Computed values

crystal; symmetry; system; theory; remark; result
amorphous In-Ga mixed oxide with a molar In-to-Ga ratio of 2:1; -; O atom (bonded to 2 In and 1 Ga at 1.98 to 2.16 Å), melt-quench model no. 4, without defects; DFT (r2SCAN); "such values missed their lab check; a learned potential made the glass"; "electric quadrupole coupling constant C_Q of the O-17 nucleus 4.47 MHz; asymmetry η_Q of the quadrupole coupling tensor 0.77"
TiN(100) (clean surface); -; "surface Ti atom (bonded to 5 N, and to C of the adsorbate; 0.1 Å above the adsorbate-free surface's top heavy atom; one of 2 alike) beside the adsorbed product of the step ZnEt* → Zn* + Et* (earlier: ZnEt2 dissociates at its bond to Et), θ = 0.86 nm⁻²"; r2SCAN ΔSCF on r2SCAN+rVV10 geometries; "its lab check passed, but had no case like this; the product may have lower forms"; "binding energy offset of the titanium 2p3/2 photoemission peak from the substrate's own peak 0.40 eV; Ti 2p3/2 core-level shift excluding final-state screening, relative to the same line of the substrate 0.32 eV; final-state component of the Ti 2p3/2 CLS (referenced to the substrate line) 0.08 eV"
gaseous AlMe(AsH3); -; name: (arsine)(methyl)aluminium; binary-encounter-Bethe (BEB) theory on Hartree-Fock orbitals with an ωB97M-V threshold; this method missed its lab check; maximum of the total ionization cross section σ_ion(E) for electron collisions 12.6 Å²
cubic Mo₃Si (molybdenum silicide); Pm-3n, cubic; Ru substitutional on Si; DFT (r2SCAN); -; "q_Bader(Ru) -0.89 e; μ(Ru) 0 μB; relaxation volume 3.2 Å3; shortest Ru-Mo interatomic distance 2.75 Å"
trigonal V₂N (vanadium nitride); P-31m, trigonal; vacancy-mediated Li diffusion, replacing vanadium, with a vanadium-site vacancy as its partner; DFT (r2SCAN); "this method missed its lab check; a structure wasn't relaxed in its final electronic state"; extrinsic diffusion activation energy (fixed vacancy concentration) 2.45 eV
CO₂(ads) → CO(ads) + O(ads) on Al-terminated RuAl(100) at a CO precoverage of 11.2 nm⁻²; -; A = 1.07 nm²; RPBE//rev-vdW-DF2; the layer rearranges into a higher form than its reference, and a lower one may exist; "activation energy of the reverse reaction from the separately adsorbed products 0.82 eV; transition-state level on the energy profile, with the gas-phase reactant as zero 2.34 eV"
cubic Sc₂O₃; Ia-3, cubic; F–H defect pair (F_O–Hᵢ), charge 0, C1 symmetry, local vibrational mode: the 2nd highest of 3; DFT (r2SCAN); -; "fraction of the mode's kinetic energy localized on the defect's H atom 0.97; vibration angle of the defect's H atom from a ⟨110⟩ direction 5 °"
polar orthorhombic (Pca21) HfO₂ with Ba on 3.12% of the cation sites and Nb on 6.25% of the cation sites; -; cell relaxed to zero stress, single Hf₂₉Nb₂BaO₆₄ SQS, all units switched together via the tetragonal structure; DFT-LDA; "the same calculation in r2SCAN+rVV10 missed its lab check; real films switch at far lower fields"; "intrinsic E_c from the steepest slope of the path (forward) 15.1 MV/cm; intrinsic coercive field from max. dE/dP along the path, backward switching 15.0 MV/cm"
amorphous In-Ga mixed oxide with a molar In-to-Ga ratio of 1:5; -; "O atom (bonded to 1 In and 2 Ga; 1.77 Å from the defect) at interstitial H (charge +1; as a hydroxyl; nearest metals Ga at 2.3 Å, Ga at 2.5 Å, Ga at 2.6 Å, Ga at 2.7 Å and Ga at 2.9 Å)"; DFT (r2SCAN); "not checked against measurements; a learned potential made the glass; without the cell's charged background, about 0.2 eV higher per unit of positive charge; with the core hole its sign may differ"; "initial-state ΔBE(O 1s) vs. the O mean in the defect-free film 0.28 eV; initial-state ΔBE(O 1s) vs. the same atom without the defect 0.44 eV"
β-Si₃N₄(0001) with surface densities of 6.0 nm⁻² for NH₂ and 6.0 nm⁻² for NH; -; band of the antisymmetric N-H stretch of weakly hydrogen-bonded NH2 bonded to Si (one mode per cell) at the reacting site after the step N-H* + RuCp2 → N-Ru(C5H5)* + CpH, simulation cell of 1.5 nm²; DFT (PBEsol); "such values missed their lab check in r2SCAN+rVV10; the product may have lower forms"; harmonic frequency 3474 cm⁻¹
a single Nb adatom on bare AlN(10-10); -; -; DFT (PBEsol); "the same calculation in r2SCAN+rVV10 missed its lab check on metal adatoms; functionals disagree on its spin"; adatom adsorption energy, E_ads = E(slab+atom) − E(slab) − E(atom) -4.386 eV
monoclinic Ga₂O₃; -; Cl–Zn defect pair (Cl_O–Zn_Ga), charge +1, spin 1/2, on the Ga site with 4 O at a mean 1.84 Å and the O site with 3 Ga at a mean 1.91 Å, about C1 symmetry, nucleus: Zn with 3 O at 1.84 to 1.93 Å and 1 Cl at 2.31 Å, part of the defect, 1.93 Å from the atom with the most spin; hybrid DFT (HSE06); the isotropic part lacks core polarization; "smallest-magnitude principal value of the ⁶⁷Zn hyperfine tensor -11.6 MHz; middle ⁶⁷Zn A-tensor principal value (ordered by magnitude) -12.0 MHz; ⁶⁷Zn principal hyperfine coupling constant (largest in magnitude) -14.1 MHz"
H_i in a-In-W-Zn-O (In:W:Zn = 3:1:2); -; N = 155 atoms, sample 4, E_F − E_CBM = 0, with respect to ½H₂; HSE06 (relaxed in HSE06); "a learned potential made the glass; not checked against measurements"; "defect formation energy at the lowest-energy site, q = +1 -0.97 eV; energy of formation at the most favourable site (charge -1, only the hydride included at -1) 0.10 eV"
amorphous In-Ga mixed oxide with a molar In-to-Ga ratio of 1:1; -; O atom (bonded to 1 In and 2 Ga at 1.79 to 2.16 Å), melt-quench model no. 8, without defects; DFT (r2SCAN); "such values missed their lab check; a learned potential made the glass"; "electric quadrupole coupling constant C_Q of the O-17 nucleus 5.82 MHz; asymmetry η_Q of the quadrupole coupling tensor 0.37"
amorphous Ga-Zn mixed oxide with a molar Ga-to-Zn ratio of 1:1; -; "Ga atom (bonded to 4 O; 3.09 Å from the defect) at an O vacancy (charge +2; the missing O was bonded to 2 Ga and 1 Zn; nearest metals Zn at 2.1 Å, Ga at 2.1 Å, Ga at 2.5 Å, Ga at 3.1 Å and Ga at 3.7 Å)"; LAK on r2SCAN geometries; "such values missed their lab check; a learned potential made the glass; includes a lasting rearrangement of the glass; the sign means little, as η is near 1"; nuclear quadrupole coupling constant C_Q of ⁷¹Ga 16.4 MHz
neutral aqueous hydrolysis of Si(OH)₂F–OSi(OH)₃ (a cluster mimicking SiO₂) at the Si–O bond; -; 4 additional explicit water molecules, pure water, associative mechanism; LC-ωPBE-D3(BJ)/SMD//B3LYP-D4; "this method missed its lab check; the change with temperature is unreliable"; "log10(k_Eyring/s⁻¹) per bond at 80 °C in pure water 3.1; log10(k_Eyring/s⁻¹) per bond at 160 °C in pure water 2.9"